Simulation summary

formula	space group	theory	calculated band gap [eV]
Ta₃W	Immm	r2SCAN+D3(BJ)-ATM	0.0